SiC (space group P63mc), 4H polytype, in shear on (10-10) along [0001], other stresses relaxed
functional: r2SCAN meta-GGA
elastic strain energy per atom at a shear strain of 1.4%: 1.1 meV atom⁻¹
elastic strain energy per atom at a shear strain of 3.5%: 6.8 meV atom⁻¹
elastic strain energy per atom at a shear strain of 7%: 27.2 meV atom⁻¹
elastic strain energy per atom at a shear strain of 10.5%: 60.8 meV atom⁻¹
elastic strain energy per atom at a shear strain of 14%: 107.1 meV atom⁻¹
elastic strain energy per atom at a shear strain of 17.5%: 165.2 meV atom⁻¹

amorphous SiO2 with 4.1 OH per nm², reaction O-H* + Hf(OiPr)4 → O-Hf(OiPr)3* + iPrOH (Hf(OiPr)4 = tetraisopropoxohafnium) at a full inhibitor layer of acetic acid (bound by AcOH + OH* → C2H3O2* + H2O; 3.4 per nm²), less one molecule per cell,, 1.45 nm² cell
functional: ωB97M-V//r2SCAN+rVV10
remark: not checked against measurements; one patch of a glass that a learned potential made; the slab has a lower form
E(adsorbed products) − E(separated reactants): -1.92 eV

oxygen interstitial (O_i) in low-density amorphous InGaZnO4, density 5.24 g/cc, at a site where it rests at charge 0 as a peroxide ion, with O bonded to Ga at 1.93 Å, In at 2.14 Å, and O bonded to In at 2.24 Å, Zn at 2.31 Å, In at 2.31 Å
functional: HSE06 hybrid DFT
remark: a learned potential made the glass; not checked against measurements, and a related check on crystals missed; one site in one model
(2-/0) charge transition level above the VBM: 1.66 eV

amorphous oxide with a metal composition of In:Ga:Zn = 1:3:2, Ga atom (bonded to 4 O at 1.83 to 1.88 Å), melt-quench model no. 3, without defects
functional: HSE06 on r2SCAN geometries
remark: such values missed their lab check; a learned potential made the glass
⁷¹Ga NMR quadrupolar coupling parameter C_Q: 20.9 MHz

Ga DB backed by three N atoms near the interface of Si3N4 with the polar faces of GaN, 0.6 Å into the GaN from interface 1, the Ga face, (0001), of GaN against Si3N4, total charge 0, reaction: Ga-H → bare Ga + H on a nearby anion
functional: HISS
remark: one path at one site in one model; a route with other bond changes is lower; not checked against measurements
forward activation energy: 2.93 eV
reverse activation energy: 1.44 eV

gas-phase dissociative electron attachment e⁻ + SiH2(nBu) → SiH2 + nBu⁻
functional: PBE0-D3(BJ)//ωB97X-D3(BJ)
remark: not checked against measurements
thermochemical threshold Eth(0 K): 2.92 eV

unsaturated As bond with As, Ga and In back-bonds, one each, near the interface of Al2O3 on As-terminated In0.5Ga0.5As(001), 1.4 Å into the In0.5Ga0.5As from interface 2, the lower As-terminated (001) face of In0.5Ga0.5As against Al2O3, total charge 0, reaction: As• + NH3 → As-NH2 + H
functional: RPBE + transition-state theory with a kT/h prefactor
remark: one path at one site in one model; the bonds that change differ from those named; the released atom ends up bonded, not free; the products have a lower arrangement; not checked against measurements
log10(k_reverse [s⁻¹]) at 125 °C, incl. ZPE: 7.3
log10(k_reverse [s⁻¹]) at 400 °C, incl. ZPE: 9.8

AlHCl2⁻(g) → AlHCl⁻(g) + Cl(g)
functional: ωB97M-V//ωB97X-D3(BJ)
remark: not checked against measurements
D(0 K): 4.29 eV

Sr_Ba substitutional defect at the 180° DW on (100) in tetragonal BaTiO3, a and b constrained to SrTiO3 substrate values, total defect charge q = 0, defect at x, y, z = (0, 0, 0) in the non-polar parent phase cell, one per 65 Å² of wall area
functional: r2SCAN+rVV10
d_min(Sr) at the lowest-energy domain-wall site: 2.68 Å
net Bader charge of Sr at its preferred position at the wall: 1.63 e
distance from Sr to its nearest bonded neighbor in the preferred domain: 2.68 Å
Bader charge of Sr in its preferred domain: 1.63 e

gaseous SnMe2(NMe2)⁺, cation of: (dimethylamido)dimethyltin
functional: ωB97M-V//ωB97X-D3(BJ)
multiplicity of the most stable spin state: 1

loss of one F atom from adsorbed BHF2 to the Mo(111) surface, leaving BHF* and F*
functional: harmonic transition-state theory on optB88-vdW//rev-vdW-DF2
remark: the same calculation in rev-vdW-DF2 missed its lab check on barriers
log10 of the rate constant of the forward reaction in s⁻¹ at 200 °C: 9.1
log10 of the rate constant of the forward reaction in s⁻¹ at 300 °C: 9.8
log10 of the rate constant of the forward reaction in s⁻¹ at 400 °C: 10.2
log10 of the reverse rate constant in s⁻¹ at 300 °C, per site at unit coverages: 6.8
log10 of the reactive sticking probability at 300 °C: 0.0

the reaction CpH* → (Cp)* + H* on Ni/Si-terminated NiSi(111)
functional: rev-vdW-DF2
remark: not checked against measurements
ΔE_rxn (species adsorbed separately): -0.35 eV